Simulation summary

crystal  system  method  remark  result
Co(CO)4* → Co(CO)3* + CO* on the (110) face of CoAl, Al/Co-terminated, with 4.4 CO nm⁻² preadsorbed  periodic surface cell of 0.91 square nanometres  harmonic transition-state theory on rev-vdW-DF2  this method missed its lab check on clean surfaces' barriers; an adsorbed state may be short-lived; it may split as it lands; no saddle, as the path falls straight to the products; may be too fast, as any rise to the separated fragments isn't counted  log10 of the forward rate constant in s⁻¹ at 200 °C 10.9; log10 of the forward rate constant in s⁻¹ at 300 °C 11.3; log10 of the forward rate constant in s⁻¹ at 400 °C 11.5
surface reaction SiH3CH3* → CH3* + SiH3* over Si-terminated tetragonal WSi2(112) pre-covered by 16.9 F atoms per square nanometre  periodic surface cell of 1.24 square nanometres  harmonic transition-state theory on r2SCAN+rVV10//rev-vdW-DF2  the same calculation in rev-vdW-DF2 missed its lab check on clean surfaces' barriers; the surface itself rearranges; the layer rearranges into a lower form than its reference; the layer has a lower arrangement that the search missed; the barrier may be too high, as the path starts above the reactants' lowest state; counts from the reactant's rearranged layer; the top may be too high, as its layer is in a higher form than the reactant's; may include a further rebuilding of the surface; only an estimate, as no saddle converged  log10 of the forward rate constant in s⁻¹ at 200 °C -53.6; log10 of the forward rate constant in s⁻¹ at 300 °C -42.4; log10 of the forward rate constant in s⁻¹ at 400 °C -34.5
the reaction CCHCHCHCCHCHC* → CHCHCHC* + CCHCHC* on Rh(111) precovered with 6.0 O per nm²  1.01 nm² cell  harmonic transition-state theory on optB88-vdW//rev-vdW-DF2  the same calculation in rev-vdW-DF2 missed its lab check on clean surfaces' barriers; the layer rearranges into a higher form than its reference, and a lower one may exist  log10 of the forward rate constant in s⁻¹ at 200 °C 1.4; log10 of the forward rate constant in s⁻¹ at 300 °C 3.5; log10 of the forward rate constant in s⁻¹ at 400 °C 4.9
reaction Ru(acac)2(CO)2* + O* → Ru(CH3C(O)CHC(CH2)O)(acac)(CO)2* + OH* on Ru(0001) precovered with 5.0 O per nm²  1.59 nm² cell, acac: acetylacetonate  harmonic transition-state theory on r2SCAN+rVV10//rev-vdW-DF2  the same calculation in rev-vdW-DF2 missed its lab check on clean surfaces' barriers; may be too fast, as any rise to the separated fragments isn't counted  log10 of the forward rate constant in site⁻¹ s⁻¹ at 200 °C and unit coverages 2.4; log10 of the forward rate constant in site⁻¹ s⁻¹ at 300 °C and unit coverages 4.3; log10 of the forward rate constant in site⁻¹ s⁻¹ at 400 °C and unit coverages 5.6
reaction Zr(C2H5)CpCl2* + H* → ZrCpCl2* + C2H6* on Al-terminated D023-ZrAl3(110)  -  harmonic transition-state theory on optB88-vdW//rev-vdW-DF2  the same calculation in rev-vdW-DF2 missed its lab check on barriers; a bond is so stretched that an adsorbate may be little more than its pieces; the barrier may be far too high, as the path may not begin at the reactant's lowest pose; the path may not begin at the reactant's pose  log10 of the forward rate constant in site⁻¹ s⁻¹ at 200 °C and unit coverages 5.1; log10 of the forward rate constant in site⁻¹ s⁻¹ at 300 °C and unit coverages 6.4; log10 of the forward rate constant in site⁻¹ s⁻¹ at 400 °C and unit coverages 7.4
reaction Al(C2H5)3* → Al(C2H5)2* + C2H5* on Al-terminated RuAl(100) precovered with 7.4 CO per nm²  periodic surface cell of 1.07 square nanometres  harmonic transition-state theory on r2SCAN+rVV10//rev-vdW-DF2  the same calculation in rev-vdW-DF2 missed its lab check on clean surfaces' barriers; the layer rearranges into a lower form than its reference; the barrier may be too high, as the path starts above the reactants' lowest state; the surface itself rearranges; the layer rearranges into a higher form than its reference, and a lower one may exist; an earlier saddle may be higher; may be too fast, as any rise to the separated fragments isn't counted  log10 of the forward rate constant in s⁻¹ at 200 °C 5.7; log10 of the forward rate constant in s⁻¹ at 300 °C 6.9; log10 of the forward rate constant in s⁻¹ at 400 °C 7.7
the reaction SiH3CH3* → SiH2CH3* + H* on Ni/Si-terminated NiSi(010) (axes b < a < c)  -  harmonic transition-state theory on RPBE//rev-vdW-DF2  the barrier may be too low, as DFT didn't follow the whole path  log10 of the forward rate constant in s⁻¹ at 200 °C 12.0; log10 of the forward rate constant in s⁻¹ at 300 °C 12.2; log10 of the forward rate constant in s⁻¹ at 400 °C 12.4; log10 of the reactive sticking probability at 300 °C -3.0
the reaction H2* + Cl* → HCl* + H* on Si-terminated MnP-type RhSi(011) (axes b < a < c) precovered with 8.8 Cl per nm²  1.58 nm² cell  harmonic transition-state theory on optB88-vdW//rev-vdW-DF2  the same calculation in rev-vdW-DF2 missed its lab check on clean surfaces' barriers  log10 of the forward rate constant in site⁻¹ s⁻¹ at 200 °C and unit coverages 6.3; log10 of the forward rate constant in site⁻¹ s⁻¹ at 300 °C and unit coverages 7.5; log10 of the forward rate constant in site⁻¹ s⁻¹ at 400 °C and unit coverages 8.3; log10 of the backward rate constant in site⁻¹ s⁻¹ at 300 °C and unit coverages 7.6
dissociation of adsorbed CHNH2 to adsorbed NH2 and CH on Sc/Si-terminated ScSi(010) (c < a < b setting)  -  harmonic transition-state theory on RPBE//rev-vdW-DF2  -  log10 of the forward rate constant in s⁻¹ at 200 °C 8.3; log10 of the forward rate constant in s⁻¹ at 300 °C 9.2; log10 of the forward rate constant in s⁻¹ at 400 °C 9.9; log10 of the backward rate constant in site⁻¹ s⁻¹ at 300 °C and unit coverages -4.8
reaction Co(iPr-amd)2* → Co(CH3CH(CH3)NC(CH2)NCH(CH3)CH3)(iPr-amd)* + H* on Si-terminated CoSi2(111) precovered with 0.7 iPr-amd per nm²  1.49 nm² cell, iPr-amd: N,N'-diisopropylacetamidinate  harmonic transition-state theory on RPBE//rev-vdW-DF2  the barrier may be far too high, as the path may not begin at the reactant's lowest pose; may be too fast, as any rise to the separated fragments isn't counted; may be bound too weakly, as this method favours another spin; the reactant is unbound in this method, so this means little  log10 of the forward rate constant in s⁻¹ at 200 °C 13.0; log10 of the forward rate constant in s⁻¹ at 300 °C 13.1; log10 of the forward rate constant in s⁻¹ at 400 °C 13.1
reaction Ir(CH2CHCHCH2)(Cp)* → Ir(cyclo[CCHCHCHCH])(CH2CHCHCH2)* + H* on Ir(211) precovered with 7.7 NH per nm²  periodic surface cell of 1.82 square nanometres  harmonic transition-state theory on RPBE//rev-vdW-DF2  may be too fast, as any rise to the separated fragments isn't counted; the reactant is unbound in this method, so this means little  log10 of the forward rate constant in s⁻¹ at 200 °C -0.6; log10 of the forward rate constant in s⁻¹ at 300 °C 1.7; log10 of the forward rate constant in s⁻¹ at 400 °C 3.4
reaction TiBr4* → TiBr3* + Br* on Al-terminated γ-TiAl(110) precovered with 8.8 CH3 per nm²  periodic surface cell of 1.37 square nanometres  harmonic transition-state theory on RPBE//rev-vdW-DF2  the surface itself rearranges; the layer rearranges into a lower form than its reference; counts from the reactant's rearranged layer; the top may be too high, as its layer is in a higher form than the reactant's; the search may have missed a lower arrangement of the layer; may include a further rebuilding of the surface; the layer is metastable; only an estimate, as no saddle converged; may be too fast, as any rise to the separated fragments isn't counted; the reactant is unbound in this method, so this means little  log10 of the forward rate constant in s⁻¹ at 200 °C -0.8; log10 of the forward rate constant in s⁻¹ at 300 °C 1.4; log10 of the forward rate constant in s⁻¹ at 400 °C 2.9
reaction MoO2(acac)2* → MoO2(CH3C(O)CC(CH3)O)(acac)* + H* on Mo(110) precovered with 9.1 O per nm²  1.75 nm² cell, acac: acetylacetonate  harmonic transition-state theory on optB88-vdW//rev-vdW-DF2  the same calculation in rev-vdW-DF2 missed its lab check on clean surfaces' barriers; the barrier may be too high, as the path starts above the reactants' lowest state; may be too fast, as any rise to the separated fragments isn't counted  log10 of the forward rate constant in s⁻¹ at 200 °C 0.8; log10 of the forward rate constant in s⁻¹ at 300 °C 3.0; log10 of the forward rate constant in s⁻¹ at 400 °C 4.6; decadic logarithm of the reactive sticking coefficient at 300 °C in the absence of blocking by the layer 0.0
SiFI2(ads) → SiI2(ads) + F(ads) on Ti5Si3(0001) with mixed Si/Ti termination  -  harmonic transition-state theory on RPBE//rev-vdW-DF2  the program warned about an electronic state; the saddle has no imaginary mode on a rigid slab; the barrier may be too low, as DFT didn't follow the whole path  log10 of the forward rate constant in s⁻¹ at 200 °C 5.7; log10 of the forward rate constant in s⁻¹ at 300 °C 6.9; log10 of the forward rate constant in s⁻¹ at 400 °C 7.8; log10 of the backward rate constant in site⁻¹ s⁻¹ at 300 °C and unit coverages -2.1
reaction Cu(hfac)(vtms)* → Cu(vtms)* + hfac* on Al-terminated θ-CuAl2(001) precovered with 1.6 CH3CH(CH2)CH3 per nm²  1.83 nm² cell, hfac: hexafluoroacetylacetonate, vtms: vinyltrimethylsilane, SiC5H12  harmonic transition-state theory on rev-vdW-DF2  this method missed its lab check on clean surfaces' barriers; the layer has a lower arrangement that the search missed; may be too fast, as any rise to the separated fragments isn't counted  log10 of the forward rate constant in s⁻¹ at 200 °C 10.3; log10 of the forward rate constant in s⁻¹ at 300 °C 10.7; log10 of the forward rate constant in s⁻¹ at 400 °C 11.0; decadic logarithm of the reactive sticking coefficient at 300 °C in the absence of blocking by the layer 0.0
SiHF(ads) → SiF(ads) + H(ads) on HfSi(210) (Si termination, b < c < a setting)  -  harmonic transition-state theory on optB88-vdW//rev-vdW-DF2  the same calculation in rev-vdW-DF2 missed its lab check on barriers  log10 of the forward rate constant in s⁻¹ at 200 °C 7.7; log10 of the forward rate constant in s⁻¹ at 300 °C 8.7; log10 of the forward rate constant in s⁻¹ at 400 °C 9.4; log10 of the backward rate constant in site⁻¹ s⁻¹ at 300 °C and unit coverages 11.1
the reaction MoO2Cl2* + SiCl3* → MoO2Cl* + SiCl4* on Si-terminated Mo5Si3(110)  -  harmonic transition-state theory on r2SCAN+rVV10//rev-vdW-DF2  the same calculation in rev-vdW-DF2 missed its lab check on barriers  log10 of the forward rate constant in site⁻¹ s⁻¹ at 200 °C and unit coverages 1.7; log10 of the forward rate constant in site⁻¹ s⁻¹ at 300 °C and unit coverages 3.7; log10 of the forward rate constant in site⁻¹ s⁻¹ at 400 °C and unit coverages 5.1; log10 of the backward rate constant in site⁻¹ s⁻¹ at 300 °C and unit coverages 9.6
CH3CCH(ads) → CH3CC(ads) + H(ads) on HfN(100) with mixed Hf/N termination  -  harmonic transition-state theory on r2SCAN+rVV10//rev-vdW-DF2  the same calculation in rev-vdW-DF2 missed its lab check on barriers  log10 of the forward rate constant in s⁻¹ at 200 °C 4.6; log10 of the forward rate constant in s⁻¹ at 300 °C 6.2; log10 of the forward rate constant in s⁻¹ at 400 °C 7.3; log10 of the backward rate constant in site⁻¹ s⁻¹ at 300 °C and unit coverages 4.3; log10 of the reactive sticking probability at 300 °C 0.0
the reaction cyclo[CCCHCHCH]* → CHCHCHCC* on Al-terminated Ni2Al3(10-11)  -  harmonic transition-state theory on RPBE//rev-vdW-DF2  -  log10 of the forward rate constant in s⁻¹ at 200 °C -8.4; log10 of the forward rate constant in s⁻¹ at 300 °C -4.6; log10 of the forward rate constant in s⁻¹ at 400 °C -1.9; log₁₀ of the backward rate constant k_b (s⁻¹) at 300 °C 0.6
the reaction SiCl3OH* → SiCl3* + OH* on Mo/Si-terminated tetragonal MoSi2(110)  -  harmonic transition-state theory on optB88-vdW//rev-vdW-DF2  the same calculation in rev-vdW-DF2 missed its lab check on barriers  log10 of the forward rate constant in s⁻¹ at 200 °C 2.6; log10 of the forward rate constant in s⁻¹ at 300 °C 4.3; log10 of the forward rate constant in s⁻¹ at 400 °C 5.5; log10 of the backward rate constant in site⁻¹ s⁻¹ at 300 °C and unit coverages 6.8; log10 of the reactive sticking probability at 300 °C 0.0
reaction Si2H6* + F* → SiH3SiH2* + HF* on Si-terminated PtSi(011) (axes b < a < c) precovered with 5.1 F per nm²  periodic surface cell of 1.58 square nanometres  harmonic transition-state theory on rev-vdW-DF2  this method missed its lab check on clean surfaces' barriers; it may split as it lands; the surface itself rearranges; only an estimate, as no saddle converged  log10 of the forward rate constant in site⁻¹ s⁻¹ at 200 °C and unit coverages -5.8; log10 of the forward rate constant in site⁻¹ s⁻¹ at 300 °C and unit coverages -2.8; log10 of the forward rate constant in site⁻¹ s⁻¹ at 400 °C and unit coverages -0.7
AlCl3(a) → AlCl2(a) + Cl(a) on the Ni(111) facet  -  harmonic transition-state theory on r2SCAN+rVV10//rev-vdW-DF2  the same calculation in rev-vdW-DF2 missed its lab check on barriers; it probably has a faster way to split; DFT didn't follow the whole path  log10 of the forward rate constant in s⁻¹ at 200 °C 12.2; log10 of the forward rate constant in s⁻¹ at 300 °C 12.2; log10 of the forward rate constant in s⁻¹ at 400 °C 12.2; log10 of the backward rate constant in site⁻¹ s⁻¹ at 300 °C and unit coverages 10.3; log10 of the reactive sticking probability at 300 °C 0.0
decomposition of SiH3Cl* into SiH2Cl* and H* over Si-terminated C54 TiSi2(111) with N(CH3)2 preadsorbed at 3.7 × 10¹⁴ cm⁻²  periodic surface cell of 1.36 square nanometres  harmonic transition-state theory on r2SCAN+rVV10//rev-vdW-DF2  the same calculation in rev-vdW-DF2 missed its lab check on clean surfaces' barriers; an adsorbed state may be short-lived; it may split as it lands; no saddle, as the path falls straight to the products  log10 of the forward rate constant in s⁻¹ at 200 °C 10.2; log10 of the forward rate constant in s⁻¹ at 300 °C 10.2; log10 of the forward rate constant in s⁻¹ at 400 °C 10.3
Ta(CH2)(ads) → Ta(ads) + CH2(ads) on ε-TaN(10-11), N termination  -  harmonic transition-state theory on r2SCAN+rVV10//rev-vdW-DF2  the same calculation in rev-vdW-DF2 missed its lab check on barriers  log10 of the forward rate constant in s⁻¹ at 200 °C 3.5; log10 of the forward rate constant in s⁻¹ at 300 °C 5.1; log10 of the forward rate constant in s⁻¹ at 400 °C 6.3; log10 of the backward rate constant in site⁻¹ s⁻¹ at 300 °C and unit coverages 9.5